formula  space group  system  functional  surface energy γ [J m⁻²]
β-cobalt sulphate (110) surface  -  terminated by O over O  r2SCAN+U  0.59
Ca5Si4  C2/m  (010) surface, ending in Ca5Si4 over Ca5Si4  r2SCAN  1.08
Ba4Hf3O10 (105) surface  I4/mmm  terminated by half a layer of Ba2O over O  r2SCAN  1.51
MgBe2N2  P-3m1  (10-12) surface, ending in half a plane of Mg over Be  r2SCAN  1.93